Simulation summary

compound, system, method, remark, thermochemical threshold Eth(0 K) [eV]
ionizing collision of an electron with a free CBr2I molecule producing CBrI + Br⁺ + 2e, -, CCSD(T)//ωB97X-D3(BJ), not checked against measurements, 13.97
ionizing collision of an electron with a free CBrI molecule producing CI + Br⁺ + 2e, -, r²SCAN-D4//ωB97X-D3(BJ), -, 14.61
the gas-phase dissociative ionization e⁻ + ZrHCl2 → ZrCl2⁺ + H + 2 e⁻, -, B2GP-PLYP-D3(BJ)//ωB97X-D3(BJ), not checked against measurements, 10.25
the gas-phase dissociative electron attachment e⁻ + TiF(NH3) → TiF⁻ + NH3, -, PBE0-D3(BJ)//ωB97X-D3(BJ), not checked against measurements; a ground state's spin is unsure, 0.18
process ReBr(g) + e⁻ → Re(g) + Br⁺(g) + 2e⁻, -, PBE0-D3(BJ)//ωB97X-D3(BJ), "not checked against measurements; includes a large, rough spin-orbit shift; a ground state's spin is unsure", 14.64
HfCl2⁺ + OH⁻ channel in the electron-impact ion-pair dissociation of gas-phase HfCl2(OH), -, CCSD(T)//ωB97X-D3(BJ), not checked against measurements, 11.49
gas-phase dissociative electron attachment e⁻ + B(OiPr)3 → B(OiPr)2⁻ + OiPr, -, ωB97M-V//ωB97X-D3(BJ), not checked against measurements, 5.32
gas-phase dissociative electron attachment e⁻ + IrCp(C2H4)2 → IrCp(C2H4)⁻ + C2H4, -, r²SCAN-D4//ωB97X-D3(BJ), not checked against measurements, 1.28
the gas-phase dissociative electron attachment e⁻ + SiHFClI → SiHFCl + I⁻, -, PBE0-D3(BJ)//ωB97X-D3(BJ), not checked against measurements, 0.25
the gas-phase ion-pair formation e⁻ + HfCp2Br → HfCp2⁺ + Br⁻ + e⁻, -, ωB97M-V//ωB97X-D3(BJ), not checked against measurements, 6.80
electron ionization of gaseous ZrF(OH)2 with neutral loss of ZrF(OH) to leave OH⁺ and 2 free electrons, -, r²SCAN-D4//ωB97X-D3(BJ), not checked against measurements; a ground state's spin is unsure, 18.60
"Br⁻ formation from gaseous GeBrI3 by electron-induced ion-pair dissociation, leaving GeI3⁺", -, r²SCAN-D4//ωB97X-D3(BJ), not checked against measurements, 7.18
the gas-phase dissociative ionization e⁻ + Se(OH)(OEt) → Se(OEt)⁺ + OH + 2 e⁻, -, CCSD(T)//ωB97X-D3(BJ), not checked against measurements, 11.48
the gas-phase dissociative electron attachment e⁻ + CH3CHFCH3 → iPr⁻ + F, parent molecule: 2-fluoropropane, ωB97M-V//ωB97X-D3(BJ), not checked against measurements, 5.21
gas-phase dissociative ionization e⁻ + ZrCpBr → ZrCp + Br⁺ + 2 e⁻, -, CCSD(T)//ωB97X-D3(BJ), not checked against measurements; a ground state's spin is unsure, 16.71
gas-phase dissociative electron attachment e⁻ + TiMeCl → TiCl + CH3⁻, -, PBE0-D3(BJ)//ωB97X-D3(BJ), not checked against measurements, 2.72
dissociative ionization of gas-phase TiOBr2 by electron impact to give TiBr2⁺ + O + 2e⁻, -, r²SCAN-D4//ωB97X-D3(BJ), not checked against measurements, 14.63
dissociative ionization of gas-phase POI2 by electron impact to give PI2⁺ + O + 2e⁻, -, B2GP-PLYP-D3(BJ)//ωB97X-D3(BJ), not checked against measurements, 12.87
dissociative electron capture by AlH(SiH3) in the gas phase giving AlH + SiH3⁻, -, ωB97M-V//ωB97X-D3(BJ), not checked against measurements, -0.05
the gas-phase dissociative ionization e⁻ + Htfac → tfac⁺ (rearranged) + H + 2 e⁻, "parent molecule: trifluoroacetylacetone (enol), tfac: the neutral radical of the trifluoroacetylacetonato ligand", PBE0-D3(BJ)//ωB97X-D3(BJ), -, 12.92
dissociative attachment of an electron to an isolated AlH2(AsH3) molecule to give atomic hydrogen and the rearranged anion AlH(AsH3)⁻, -, CCSD(T)//ωB97X-D3(BJ), not checked against measurements, 0.11
the gas-phase ion-pair formation e⁻ + GaCl(OH2) → Ga(OH2)⁺ + Cl⁻ + e⁻, -, PBE0-D3(BJ)//ωB97X-D3(BJ), not checked against measurements, 6.47
H⁻ + Ni channel in DEA to gaseous NiH, -, PBE0-D3(BJ)//ωB97X-D3(BJ), not checked against measurements; the double hybrid and the other functionals disagree, 2.10
the gas-phase ion-pair formation e⁻ + Ru(CO)4(PMe3) → Ru(CO)3(PMe3)⁻ + CO⁺ + e⁻, -, r²SCAN-D4//ωB97X-D3(BJ), not checked against measurements, 14.09
the gas-phase dissociative ionization e⁻ + NMe2 → NMe + CH3⁺ + 2 e⁻, parent molecule: dimethylaminyl radical, r²SCAN-D4//ωB97X-D3(BJ), not checked against measurements, 13.02
Cl-loss channel forming WH2Cl⁻ in DEA to gaseous WH2Cl2, -, r²SCAN-D4//ωB97X-D3(BJ), not checked against measurements, 3.06
"Cl⁻ formation from gaseous GaCl3(PH3) by electron-induced ion-pair dissociation, leaving GaCl2(PH3)⁺", -, CCSD(T)//ωB97X-D3(BJ), not checked against measurements, 7.54
gas-phase ion-pair formation e⁻ + Zr(OtBu)3 → Zr(OtBu)2⁺ + OtBu⁻ + e⁻, -, PBE0-D3(BJ)//ωB97X-D3(BJ), not checked against measurements, 8.90
gas-phase dipolar dissociation e⁻ + Al(OH) → Al⁺ + OH⁻ + e⁻, -, CCSD(T)//ωB97X-D3(BJ), not checked against measurements, 9.81
BCl⁻ formation through loss of neutral NH3 in DEA to gaseous BCl(NH3), -, CCSD(T)//ωB97X-D3(BJ), not checked against measurements, 0.28
the gas-phase dissociative ionization e⁻ + RhCp(CO)(OH2) → RhCp(OH2) + CO⁺ + 2 e⁻, -, PBE0-D3(BJ)//ωB97X-D3(BJ), not checked against measurements, 16.19
ionizing collision of an electron with a free GaH(AsH3) molecule producing Ga(AsH3) + H⁺ + 2e, -, PBE0-D3(BJ)//ωB97X-D3(BJ), not checked against measurements, 16.32